First-principles data

With DFT-LDA, we obtain for tetragonal (P42/nmc) Hf$_{0.5}$Zr$_{0.5}$O$_2$ co-doped with Y on 6.25% and Ga on 6.25% of the cation sites, with compensating vacancies on 3.12% of the O sites (zero pressure, one Hf$_{14}$Zr$_{14}$Y$_2$Ga$_2$O$_{62}$ SQS) (remark: not checked against measurements; the cell is held, and may deform if free) an average high-frequency dielectric constant ε$_∞$ of 5.22.